Calculations on Mg in place of Zn paired with Mg in place of Zn at the 180° domain wall on (21-30) in wurtzite ZnO (an IDB* with a kink every 2½ cells, whose step moves those kinks, charge 0, defect at (0.333, 0.667, 0) and (-0.667, -0.333, 0) of the non-polar parent's cell, one defect per 89 Å² of wall) with r²SCAN+rVV10 yield a d_min(Mg) at the lowest-energy domain-wall site of 1.94 Å, a Bader charge of Mg at its most stable site at the domain wall of 1.74 e, a minimum Mg bond length in the lower-energy domain of 1.95 Å and a Bader charge on Mg in the energetically favored domain of 1.74 e.
With r²SCAN+rVV10, we obtain for a 6-layer stack of BN in Ab Bc Ca Bc Ca Bc stacking (stacking order: bottom → top, anions: uppercase) (remark: not checked against measurements) an Ev(K) vs. top-surface vacuum level of -5.970 eV, a wavefunction weight on layer 1 from the bottom at the valence band edge Ev of 100 %, a wavefunction weight on layer 2 from the bottom at the valence band edge Ev of 0.00 %, a wavefunction weight on layer 3 from the bottom at the valence band edge Ev of 0.00 %, a wavefunction weight on layer 4 from the bottom at the valence band edge Ev of 0.00 % and a wavefunction weight on layer 5 from the bottom at the valence band edge Ev of 0.00 %.
Calculations on a C atom (bonded to 1 O at 1.43 Å and 3 Si at 1.90 to 1.95 Å; 3.0 Å from the defect's centre; 0.8 Å into the 4H-SiC from the interface at the C face (000-1) of 4H-SiC) at interstitial H (charge +1; at the interface at the C face (000-1) of 4H-SiC) in a stack of nitrided SiO2 on the polar faces of 4H-SiC with r²SCAN ΔSCF on HSE06 geometries (remark: atoms' shifts narrowly missed their lab check; one small model of the interface) yield a change in the same atom's C 1s binding energy on introducing the defect of 0.53 eV.
Calculations on the reaction 1/2 Cl2(g) → Cl(surface) on initially clean Au(111) after adsorption of 1.1 Cl atoms per nm² (surface area of 0.87 nm² per cell) with rev-vdW-DF2//r²SCAN+rVV10 (remark: r2SCAN+rVV10 missed its lab check) yield a mean reaction energy between zero coverage and this coverage of -1.05 eV.
Calculations on an interstitial bromine atom in Al2Pt (Fm-3m) (energetically most favorable site, Br dislodges Pt and takes its place, 8 Al and 1 Pt around Br, host Pt moved off regular sites, for HBr decomposing to dissolved Br and free H2) with r²SCAN (remark: not checked against measurements; the lowest interstitial has a host atom off its site, which may take a high barrier to reach; in the undisturbed crystal it would dissolve less, bind to vacancies much more strongly and perhaps move faster) yield a solution energy E_sol excluding zero-point energy of 1.64 eV and a ZPE-corrected solution energy of 1.63 eV.
Calculations on the splitting of the silicon model compound SiF3-SiH2F at the Si-Si bond by the HF2⁻ anion in water (3 additional explicit water molecules, 1 M etchant, associative mechanism) with LC-ωPBE-D3(BJ)/SMD//B3LYP-D4 (remark: this method missed its lab check) yield a Gibbs energy ΔG at 25 °C of the third intermediate (an adduct) referenced to infinitely separated reactants of -17.6 kJ/mol, a Gibbs energy of the fourth transition state relative to the separated reactants (Si-Si breaks and H transfer, 25 °C) of 50.2 kJ/mol and a Gibbs free energy change from the separated reactants to the product complex at 25 °C of -161.9 kJ/mol.
Calculations on the reaction Ti(N(CH3)2)2Cl2(g) + NH3(g) → TiN(s) + 3/2 HN(CH3)2(g) + 1/2 CH3NCH2(g) + 2 HCl(g) with RPBE//rev-vdW-DF2 (remark: this method missed its lab check, putting depositions too far uphill) yield an electronic energy change of the reaction, ΔE of 1.68 eV, a Gibbs free energy of reaction at 200 °C and 1 bar partial pressure of each gas of 0.27 eV, a Gibbs free energy of reaction at 300 °C and 1 bar partial pressure of each gas of 0.03 eV and a Gibbs free energy of reaction at 400 °C and 1 bar partial pressure of each gas of -0.20 eV.
Calculations on the lithium–titanium complex (Li_{Ga}–Ti_{Ga}) in monoclinic Ga2O3 (net charge -1, at the Ga lattice position having 6 O atoms 1.94 to 2.07 Å away) with r²SCAN yield a Bader charge on a single Ga atom at 4.7 Å from the defect centre of 2.00 e.
Calculations on an R-type WSi2N4 bilayer with AbBcBbA BcCaCcB stacking (-4% equibiaxial strain, bottom-up stacking notation, uppercase anions) with r²SCAN+rVV10 (remark: not checked against measurements) yield an interlayer spacing d (between the facing atomic planes) of 2.992 Å, an electrostatic potential jump from the vacuum below to the vacuum above of 83.6 mV, a rigid-layer shear mode frequency of 13.8 cm⁻¹, an interlayer breathing frequency ωLB in the rigid-layer model of 28.0 cm⁻¹, an average electrostatic potential at the top-layer atoms relative to the bottom-layer atoms of 81.6 mV and an interlayer electron transfer (bottom to top) of -1.64 ×10¹² cm⁻².
Calculations on the encounter complex for gas-phase conversion of InH2F and BH3 into InH3 and BH2F by ligand exchange (total electron spin 0) with ωB97X-D3(BJ) yield a d(B–F) for the bond formed by the reaction of 3.54 Å and a Mayer bond order (MBO) of the B–F bond created during the reaction of 0.00.
Calculations on the removal of one surface atom as SiBr4(g) on H-passivated 4H-SiC(0001), one H per surface Si, after H→Br exchange of 9.2 atoms per nm² (surface area of 0.98 nm² per cell) with HSE06//r²SCAN+rVV10 (remark: not checked against measurements; a rebuilt layer, which a real surface needn't reach; an upper bound; on the hexagonally stacked one of this polytype's two terraces) yield a lowest removal energy found among the sites, with any ligands supplied by the surface of 3.55 eV.
Calculations on a copper-for-silicon substitution in zincblende Si0.5Ge0.5 (atomically ordered alloy, net magnetization 0 μB/cell (q = -1), 1 μB/cell (q = -2)) with DD-r²SCAN (remark: the spin is unsure; such values missed their lab check) yield a vertical emission energy for radiative electron capture at charge state -1 of 0.34 eV, a vertical optical ionization energy, electron to the conduction band, initial charge state -2 of 0.49 eV, a vertical emission energy for radiative hole capture at charge state -2 of 0.61 eV and a vertical absorption energy for exciting a valence band electron to the defect at charge -1 of 0.76 eV.
With RPBE, we obtain for a near-interface Si dangling bond backed by three Si, HfO2 on Si(001) (0.7 Å into the Si from interface 2, the lower (001) face of Si against HfO2, total charge 0, reaction: Si-F + H2O → Si-OH + HF) (remark: one path at one site in one model; an end point may not be fully relaxed; more than one step, with one saddle converged; the path dips below its start; not checked against measurements) a forward reaction barrier of 0.79 eV.
Calculations on an O atom (bonded to 4 Zn; to 5 Zn without the defect; 3.06 Å from the defect) at an O vacancy holding one H (charge +1; as H on metal; the missing O was bonded to 1 Ga and 3 Zn; nearest metals Zn at 1.7 Å, Zn at 2.1 Å, Ga at 2.7 Å, Zn at 2.7 Å and Ga at 3.5 Å) in amorphous 1:3:6 indium-gallium-zinc oxide with HSE06 on r²SCAN geometries (remark: such values missed their lab check; a learned potential made the glass; the sign means little, as η is near 1) yield a ¹⁷O C_Q of -2.71 MHz.
Calculations on SiCl3CH3* → CH3* + SiCl3* on Si-terminated Mo5Si3(110) with optB88-vdW//rev-vdW-DF2 (remark: not checked against measurements) yield a reaction energy E_rxn, non-interacting separate adsorbates of -0.55 eV.
Calculations on the lanthanum–nitrogen complex (La_{Zr}–N_{O}) in baddeleyite (ZrO2) (charge +3, spin 1/2, on the O site with 3 Zr at a mean 2.09 Å, about C1 symmetry, nucleus: Zr with 7 O at 2.04 to 2.31 Å, 3.08 Å from the atom with the most spin) with HSE06 (remark: the isotropic part lacks core polarization) yield a ⁹¹Zr anisotropic hyperfine coupling constant b (A∥ = a + 2b) of -2.39 MHz.
With LC-ωPBE-D3(BJ)/SMD//B3LYP-D4, we obtain for the breaking of the Sc-N bond in a cluster model of ScN, ScF2(H2O)-NHSc(OH)2(H2O), on reaction with HF in the aqueous phase (3 additional explicit waters, etchant concentration 1 mol/L, via initial coordination of the entering group to the metal) (remark: this method missed its lab check; the change with temperature is unreliable; the metal has fewer neighbors than in many solids, so may react far more easily than its film; the metal may hold too few waters; ωB97M-V's barriers on metals are below measured ones; forms with a further bridge, which can be much lower, were left out) a decadic logarithm of the Eyring–Polanyi rate per bond in s⁻¹ at 80 °C with etchant at 1 mol dm⁻³ of 5.3.
With DD-PBE0 on HSE06 geometries, we obtain for an iridium-for-gallium substitution in zincblende GaAs (F-43m) (charge 0, spin 1, about Cs symmetry, nucleus: Ir with 4 As at 2.38 to 2.41 Å, part of the defect and with the most spin) (remark: transition-metal guests' couplings missed their lab check; the ground state is unsure; much of the isotropic part may be the PAW potential's error; the PAW potential made test molecules' isotropic parts too large; the orbital term is left out, and may be large; the isotropic part lacks core polarization) a ¹⁹³Ir isotropic hyperfine parameter a of -25.5 MHz.
With rev-vdW-DF2, we obtain for the reaction cyclo[CH(SiI3)CHCHCHCH]* → cyclo[CH(SiI2)CHCHCHCH]* + I* on Si/Ti-terminated C54-TiSi2(131) (axes a < b < c) (remark: close to its periodic image, so may depend on the cell's size; it probably has a faster way to split) a Si-I bond length in the transition state (breaking bond) of 3.01 Å, an absolute value of the transition-state imaginary frequency, frozen slab of 17 cm⁻¹, a net Bader charge of the adsorbate at the transition state of -1.79 e and a ZPE correction to Ea,fwd of -0.01 eV.
Calculations on the reaction SiH4* → SiH3* + H* on Co/Si-terminated CoSi(100) precovered with 1.9 (Cp) per nm² (1.56 nm² cell) with harmonic transition-state theory on rev-vdW-DF2 (remark: this method missed its lab check on clean surfaces' barriers) yield a log10 of the forward rate coefficient in s⁻¹ at 200 °C of 12.3, a log10 of the forward rate coefficient in s⁻¹ at 300 °C of 12.6, a log10 of the forward rate coefficient in s⁻¹ at 400 °C of 12.7, a log10 of the reverse rate constant in s⁻¹ at 300 °C, per site at unit coverages of 9.4 and a base-10 logarithm of the reaction probability per incident gas molecule at 300 °C, if not blocked by the layer of 0.0.
Calculations on an O atom (bonded to 4 In; 3.85 Å from the defect) at interstitial H (charge -1; as a hydroxyl; nearest metals In at 2.4 Å, In at 2.7 Å, In at 2.7 Å, In at 3.3 Å and In at 3.4 Å) in amorphous indium zinc oxide with an atomic In:Zn ratio of 2:1 with HSE06 on r²SCAN geometries (remark: such values missed their lab check; a learned potential made the glass; it may ionize in a larger cell; metals trap two of the electrons, and in HSE06 such forms are almost never as stable as charge +1) yield a ¹⁷O C_Q of 3.20 MHz.
Calculations on an O atom (neighbours Ga at 1.83 Å (which has 4 O), In at 2.18 Å (6 O), In at 2.21 Å (6 O); 3.71 Å from the defect) at an O vacancy with one H 2.3 Å away (charge -1; as H on metal; the missing O was bonded to 1 In and 2 Ga; the metals nearest to the vacant site are Ga at 1.5 Å, Zn at 1.6 Å, Zn at 2.3 Å, Ga at 2.5 Å and Ga at 3.0 Å) in InGaZnO4 with an amorphous structure with r²SCAN (remark: not checked against measurements; a learned potential made the glass; metals trap two of the electrons, and in HSE06 such forms are almost never as stable as charge +1; without the cell's charged background, about 0.2 eV higher per unit of positive charge; with the core hole its sign may differ) yield an initial-state O 1s binding energy relative to the average for oxygen in the defect-free film of -0.02 eV and an initial-state O 1s core-level binding energy shift relative to the same atom in the defect-free structure of 0.56 eV.
With r²SCAN, we obtain for an O atom (bonded to 1 In and 2 Ga; to 2 In and 2 Ga without the defect; 3.05 Å from the defect) at an O vacancy holding one H (charge +1; as H on metal; the missing O was bonded to 2 In and 1 Ga; nearest metals Ga at 1.8 Å, In at 2.1 Å, In at 2.6 Å, In at 3.2 Å and In at 3.7 Å) in amorphous 3:1:1 indium-gallium-zinc oxide (remark: such values missed their lab check; a learned potential made the glass) a ¹⁷O C_Q of 4.98 MHz and an electric-field-gradient (EFG) asymmetry η of 0.37.
Calculations on the gas-phase dissociative ionization e⁻ + Co(acac)(C2H4) → Co(C2H4) + acac⁺ (rearranged) + 2 e⁻ (acac: acetylacetonato) with r²SCAN-D4//ωB97X-D3(BJ) (remark: not checked against measurements; a ground state's spin is unsure) yield a thermochemical threshold at 0 K of 13.19 eV.
With optB88-vdW//rev-vdW-DF2, we obtain for the reaction Cu(hfac)2* → Cu(CF3C(O)CC(CF3)O)(hfac)* + H* on Al/Cu-terminated η2-CuAl(001) (axes b < c < a) (hfac: hexafluoroacetylacetonate) (remark: this method puts whole depositions too far uphill) a reaction energy E_rxn, non-interacting separate adsorbates of -0.26 eV.
With rev-vdW-DF2, we obtain for Ir(hfac)(CO)2 adsorbed on Ir(211) precovered with 2.2 B per nm² (1.82 nm² cell, hfac: hexafluoroacetylacetonate) (remark: this method missed its lab check on clean surfaces; an adsorbed state may be short-lived; it binds differently on the clean surface) a ΔΔE_ads vs. clean surface (positive = weaker binding) of 0.86 eV.
Calculations on the gas-phase formation of BH2Cl and SiH3Cl from BHCl2 and SiH4 via ligand exchange with PW6B95-D3(BJ)//ωB97X-D3(BJ) (remark: not checked against measurements) yield an activation enthalpy at 298 K relative to the separated reactants on the singlet surface of 74.0 kJ/mol.
Calculations on the aqueous conversion of [Sc(C3H2O4)(OH)(H2O)4] (pentagonal bipyramidal, singlet, ligand bound by 2 carboxyl O) to [Sc(C3H2O4)(OH)(H2O)3] (octahedral, singlet, ligand bound by 2 carboxyl O) (balanced by liquid water; ligand, in any protonation state: malonate) with PBE0-D3(BJ)/SMD//B3LYP-D4 with no outer waters (remark: not checked against measurements) yield a standard Gibbs energy difference (products − reactants) at 25 °C of -15.3 kJ/mol.
With r²SCAN, we obtain for an O atom (bonded to 2 In and 2 Zn; to 2 In and 1 Zn without the defect; 3.45 Å from the defect) at interstitial H (charge -1; as H on metal; nearest metals Ga at 1.6 Å, In at 2.1 Å, In at 2.9 Å, Zn at 3.4 Å and Ga at 3.7 Å) in amorphous In-Ga-Zn oxide (In:Ga:Zn = 2:1:3) (remark: not checked against measurements; a learned potential made the glass; usually not the lowest form at this charge; includes a lasting rearrangement of the glass; without the cell's charged background, about 0.2 eV higher per unit of positive charge; with the core hole its sign may differ) an initial-state O 1s binding energy relative to the average for oxygen in the defect-free film of 0.57 eV and an initial-state O 1s core-level binding energy shift relative to the same atom in the defect-free structure of 0.32 eV.
Calculations on Ta(CH3)3Cl2* dissociation to Ta(CH3)3Cl* + Cl* over Al-precovered, Al-terminated Al3Ta(110) (17.2 adatoms/nm²) (in-plane cell area 1.4 nm²) with r²SCAN+rVV10//rev-vdW-DF2 (remark: the same calculation in rev-vdW-DF2 missed its lab check on clean surfaces' barriers) yield an Ea from the adsorbed reactant of 0.37 eV and an ETS relative to the gas-phase reactant of -0.10 eV.
Calculations on the recoil ejection of H3O from the surface of amorphous HfO2 loaded with 10.0 nm⁻² HBr, starting from the bare surface (kick to the intact H3O along the outward normal, no covalent anchoring, O sitting 1.36 Å lower than the highest atom, cell area 1.19 nm², 0 K) with r²SCAN (remark: a learned potential made the glass) yield a pre-kick mean O-H bond length in the group of 1.01 Å, a H-Br distance at its nearest contact with the surface (before the kick) of 2.06 Å, a sum of Bader charges over the group's atoms prior to recoil of 0.70 e and a pre-recoil Bader charge QB of the O that receives the kick of -1.38 e.
With harmonic transition-state theory on rev-vdW-DF2, we obtain for Cl elimination from adsorbed cyclo[C(CH3)(SiCl3)CHCHCHCH] to cyclo[C(CH3)(SiCl2)CHCHCHCH]* and Cl* on the ZrSi2(021) surface terminated by Si (axes c < a < b) (remark: this method missed its lab check on barriers) a log10 of the forward rate coefficient in s⁻¹ at 200 °C of 1.6, a log10 of the forward rate coefficient in s⁻¹ at 300 °C of 3.6, a log10 of the forward rate coefficient in s⁻¹ at 400 °C of 5.0, a log10 of the reverse rate constant in s⁻¹ at 300 °C, per site at unit coverages of -6.8 and a log10 of the reaction probability per incident gas molecule at 300 °C of -5.6.